DFT results

At the r²SCAN level, an H atom (neighbours In at 1.80 Å (which has 4 O), In at 1.93 Å (5 O); nearest O at 2.66 and 2.67 Å) at an O vacancy holding two H (charge 0; as two H on metals; the missing O was bonded to 3 In; nearest metals In at 1.9 Å, In at 2.1 Å, In at 2.3 Å, In at 3.1 Å and Ga at 3.4 Å) in amorphous In-Ga-Zn oxide (In:Ga:Zn = 2:1:1) (remark: such values missed their lab check, which had only other elements; a learned potential made the glass) shows a ²H quadrupole coupling C_Q (eQV_zz/h) of 0.067 MHz and an electric-field-gradient (EFG) asymmetry η of 0.21.

At the r²SCAN level, an H atom (neighbours Ga at 1.60 Å (which has 3 O), Zn at 2.24 Å (4 O); nearest O at 2.53 and 2.54 Å) at an O vacancy with one H 2.0 Å away (charge -1; as H on metal; the missing O was bonded to 3 In and 1 Ga; the metals nearest to the vacant site are Ga at 1.8 Å, In at 1.8 Å, In at 2.2 Å, In at 2.4 Å and Ga at 3.8 Å) in amorphous multicomponent oxide with In, Ga and Zn cations in a mole ratio of 3:2:1 (remark: such values missed their lab check, which had only other elements; a learned potential made the glass; it may ionize in a larger cell; metals trap two of the electrons, and in HSE06 such forms are almost never as stable as charge +1) shows a ²H quadrupole coupling C_Q (eQV_zz/h) of 0.068 MHz and an electric-field-gradient (EFG) asymmetry η of 0.10.

At the r²SCAN level, an H atom (of a hydroxyl; nearest O at 0.963 and 2.61 Å; its O has Ga at 1.89 Å (which has 5 O)) at interstitial H (charge -1; as a hydroxyl; nearest metals Ga at 2.4 Å, Zn at 2.7 Å, Ga at 2.8 Å, Ga at 3.0 Å and Ga at 3.0 Å) in a-Ga-Zn-O (cation ratio Ga:Zn = 2:1) (remark: such values missed their lab check, which had only other elements; a learned potential made the glass; metals trap two of the electrons) shows a ²H quadrupole coupling C_Q (eQV_zz/h) of 0.313 MHz and an electric-field-gradient (EFG) asymmetry η of 0.05.

At the LAK on r2SCAN geometries level, an H atom (neighbours Zn at 1.56 Å (which has 3 O); nearest O at 2.57 and 2.69 Å) at an O vacancy holding one H (charge -1; as H on metal; the missing O was bonded to 1 In, 1 Ga and 1 Zn; nearest metals Ga at 1.6 Å, In at 1.9 Å, Zn at 1.9 Å, Ga at 3.2 Å and In at 3.5 Å) in amorphous InGaZnO4 (cooled at 3 K/ps) (remark: such values missed their lab check, which had only other elements; a learned potential made the glass; metals trap two of the electrons, and in HSE06 such forms are almost never as stable as charge +1; includes a lasting rearrangement of the glass) shows a ²H quadrupole coupling C_Q (eQV_zz/h) of 0.063 MHz and an electric-field-gradient (EFG) asymmetry η of 0.08.

At the HSE06 on r2SCAN geometries level, an H atom (neighbours In at 1.88 Å (which has 5 O), In at 2.20 Å (5 O); nearest O at 2.76 and 2.79 Å) at an O vacancy holding one H (charge -1; as H on metal; the missing O was bonded to 2 In, 1 Ga and 1 Zn; nearest metals In at 2.0 Å, In at 2.2 Å, Zn at 2.5 Å, Ga at 3.0 Å and Zn at 3.1 Å) in amorphous multicomponent oxide with In, Ga and Zn cations in a mole ratio of 2:1:3 (remark: such values missed their lab check, which had only other elements; a learned potential made the glass; metals trap two of the electrons, and in HSE06 such forms are almost never as stable as charge +1) shows a ²H quadrupole coupling C_Q (eQV_zz/h) of 0.047 MHz and an electric-field-gradient (EFG) asymmetry η of 0.07.

According to LAK on r2SCAN geometries, an H atom (of a hydroxyl; nearest O at 0.995 and 1.67 Å; its O has Zn at 2.09 Å (which has 5 O), In at 2.15 Å (5 O), In at 2.16 Å (5 O)) at interstitial H (charge -1; as a hydroxyl; nearest metals Zn at 2.2 Å, Zn at 2.5 Å, Zn at 2.6 Å, In at 2.8 Å and In at 2.9 Å) in a-In-Zn-O (cation ratio In:Zn = 1:2) (remark: such values missed their lab check, which had only other elements; a learned potential made the glass; it may ionize in a larger cell; metals trap two of the electrons, and in HSE06 such forms are almost never as stable as charge +1) has a ²H quadrupole coupling C_Q (eQV_zz/h) of 0.199 MHz and an electric-field-gradient (EFG) asymmetry η of 0.08.

According to r²SCAN, an H atom (neighbours Ga at 1.62 Å (which has 4 O), In at 2.04 Å (5 O); nearest O at 2.41 and 2.42 Å) at interstitial H (charge -1; as H on metal; nearest metals Ga at 1.6 Å, In at 2.0 Å, Ga at 2.7 Å, In at 2.7 Å and Ga at 3.3 Å) in a-In-Ga-O (cation ratio In:Ga = 1:1) (remark: such values missed their lab check, which had only other elements; a learned potential made the glass; usually not the lowest form at this charge) has a ²H quadrupole coupling C_Q (eQV_zz/h) of 0.080 MHz and an electric-field-gradient (EFG) asymmetry η of 0.16.

At the LAK on r2SCAN geometries level, an H atom (neighbours Ga at 1.62 Å (which has 3 O), Zn at 1.87 Å (3 O); nearest O at 2.76 and 2.91 Å) at an O vacancy holding one H (charge +1; as H on metal; the missing O was bonded to 2 Ga and 1 Zn; nearest metals Ga at 1.7 Å, Zn at 2.1 Å, Ga at 2.4 Å, Zn at 3.5 Å and Zn at 3.6 Å) in amorphous multicomponent oxide with In, Ga and Zn cations in a mole ratio of 1:1:2 (remark: such values missed their lab check, which had only other elements; a learned potential made the glass) shows a ²H quadrupole coupling C_Q (eQV_zz/h) of 0.067 MHz and an electric-field-gradient (EFG) asymmetry η of 0.36.

At the LAK on r2SCAN geometries level, an H atom (neighbours Zn at 1.57 Å (which has 3 O), Zn at 1.99 Å (4 O); nearest O at 2.58 and 2.60 Å) at interstitial H (charge -1; as H on metal; nearest metals Zn at 1.6 Å, Zn at 2.0 Å, Zn at 3.2 Å, Ga at 3.2 Å and Zn at 3.5 Å) in amorphous Ga-Zn oxide (Ga:Zn = 1:1) (remark: such values missed their lab check, which had only other elements; a learned potential made the glass; usually not the lowest form at this charge) shows a ²H quadrupole coupling C_Q (eQV_zz/h) of 0.059 MHz and an electric-field-gradient (EFG) asymmetry η of 0.34.

At the HSE06 on r2SCAN geometries level, an H atom (of a hydroxyl; nearest O at 0.979 and 1.90 Å; its O has Zn at 1.96 Å (which has 4 O), In at 2.18 Å (6 O)) at interstitial H (charge +1; as a hydroxyl; nearest metals Zn at 2.4 Å, Zn at 2.5 Å, In at 2.6 Å, Zn at 2.6 Å and Zn at 3.0 Å) in a-In-Zn-O (cation ratio In:Zn = 2:1) (remark: such values missed their lab check, which had only other elements; a learned potential made the glass) shows a ²H quadrupole coupling C_Q (eQV_zz/h) of 0.252 MHz and an electric-field-gradient (EFG) asymmetry η of 0.04.

According to r²SCAN, an H atom (of a hydroxyl; nearest O at 0.991 and 1.74 Å; its O has In at 2.14 Å (which has 6 O), In at 2.16 Å (5 O)) at interstitial H (charge -1; as a hydroxyl; nearest metals Ga at 2.4 Å, In at 2.4 Å, In at 2.5 Å, In at 2.7 Å and In at 3.5 Å) in a-In-Ga-O (cation ratio In:Ga = 3:1) (remark: such values missed their lab check, which had only other elements; a learned potential made the glass; metals trap two of the electrons, and in HSE06 such forms are almost never as stable as charge +1; includes a lasting rearrangement of the glass) has a ²H quadrupole coupling C_Q (eQV_zz/h) of 0.214 MHz and an electric-field-gradient (EFG) asymmetry η of 0.09.

At the HSE06 on r2SCAN geometries level, an H atom (neighbours Ga at 1.54 Å (which has 3 O); nearest O at 2.34 and 2.72 Å) at an O vacancy with one H 3.0 Å away (charge -1; as H on metal; the missing O was bonded to 3 Ga; the metals nearest to the vacant site are Ga at 1.5 Å, Ga at 1.8 Å, Ga at 2.3 Å, Ga at 3.2 Å and Ga at 3.5 Å) in Ga2O3 in the amorphous phase (remark: such values missed their lab check, which had only other elements; a learned potential made the glass; metals trap two of the electrons) shows a ²H quadrupole coupling C_Q (eQV_zz/h) of 0.078 MHz and an electric-field-gradient (EFG) asymmetry η of 0.05.

At the HSE06 on r2SCAN geometries level, an H atom (of a hydroxyl; nearest O at 0.974 and 2.01 Å; its O has Zn at 1.97 Å (which has 4 O), In at 2.14 Å (5 O), In at 2.55 Å (6 O)) at interstitial H (charge +1; as a hydroxyl; nearest metals Zn at 2.3 Å, Ga at 2.6 Å, In at 2.6 Å, In at 2.7 Å and Ga at 2.9 Å) in amorphous multicomponent oxide with In, Ga and Zn cations in a mole ratio of 2:3:1 (remark: such values missed their lab check, which had only other elements; a learned potential made the glass) shows a ²H quadrupole coupling C_Q (eQV_zz/h) of 0.269 MHz and an electric-field-gradient (EFG) asymmetry η of 0.04.

At the r²SCAN level, an H atom (neighbours In at 1.87 Å (which has 5 O), In at 1.99 Å (4 O); nearest O at 2.43 and 2.67 Å) at an O vacancy with one H 3.7 Å away (charge -1; as H on metal; the missing O was bonded to 3 In; the metals nearest to the vacant site are In at 1.9 Å, In at 2.0 Å, In at 2.4 Å, In at 2.7 Å and Zn at 4.0 Å) in a-In-Zn-O (cation ratio In:Zn = 5:1) (remark: such values missed their lab check, which had only other elements; a learned potential made the glass; the structure isn't a minimum in HSE06; it may ionize in a larger cell; metals trap two of the electrons, and in HSE06 such forms are almost never as stable as charge +1) shows a ²H quadrupole coupling C_Q (eQV_zz/h) of 0.036 MHz and an electric-field-gradient (EFG) asymmetry η of 0.88.

At the LAK on r2SCAN geometries level, an H atom (neighbours In at 1.81 Å (which has 4 O), In at 2.16 Å (4 O); nearest O at 2.49 and 2.81 Å) at an O vacancy holding one H (charge -1; as H on metal; the missing O was bonded to 3 In; nearest metals In at 1.9 Å, In at 2.2 Å, In at 2.2 Å, Zn at 3.5 Å and Zn at 3.5 Å) in amorphous multicomponent oxide with In, Ga and Zn cations in a mole ratio of 3:1:2 (remark: such values missed their lab check, which had only other elements; a learned potential made the glass; it may ionize in a larger cell; metals trap two of the electrons, and in HSE06 such forms are almost never as stable as charge +1; includes a lasting rearrangement of the glass) shows a ²H quadrupole coupling C_Q (eQV_zz/h) of 0.066 MHz and an electric-field-gradient (EFG) asymmetry η of 0.03.